First-principles data

We ran rev-vdW-DF2 on the band of the C-C stretch of CH bonded to two C and Hf (the lower in wavenumber of 2 such; one mode per cell) at the reacting site before the step O-Hf(C5H5)(OH)2* + H2O → O-Hf(OH)3* + CpH (earlier: HfCp(NMe2)3 binds at O-H and loses NMe2 as HNMe2, then H2O replaces the grafted group's NMe2 with OH, releasing HNMe2 (twice)) on OH-terminated α-cristobalite SiO<sub>2</sub>(101) with 4.9 single Si-OH groups per nm² (in-plane cell area of 1.6 nm²) and found that its average bond length for the stretching mode is 1.422 Å.